Calculated properties

compound & system & theory & remark & result \\
\hline
TiCl$_{4}$ adsorbed on a bare anatase TiO$_{2}$(101) slab & adsorbed as the whole molecule, 0.86 per square nanometre & r2SCAN+rVV10 & - & shortest adsorbate–surface Cl–Ti distance 2.41 Å; shortest adsorbate–surface Ti–O distance 1.90 Å; largest adsorption-induced change in Ti-Cl bond length 0.375 Å \\
SiBrCl$_{3}$(ads) on the mixed Si–Ti termination of C54-TiSi$_{2}$(131) (unit cell edges a < b < c) & - & rev-vdW-DF2 & - & shortest Cl-Ti distance (adsorbate Cl, surface Ti) 2.63 Å; shortest Br-Ti distance (adsorbate Br, surface Ti) 2.77 Å; max. Cl-Si bond length (adsorbate) 2.12 Å; Si-Br bond length of the adsorbed species 2.30 Å \\
Si(CH3)3Cl/TiN(100) (clean surface) & adsorbed as the whole molecule, 0.86 per square nanometre & r2SCAN+rVV10 & at best metastable, as a reacted form is lower in r2SCAN+rVV10 & shortest adsorbate–surface Cl–Ti distance 2.80 Å; largest adsorption-induced change in Si-Cl bond length 0.026 Å \\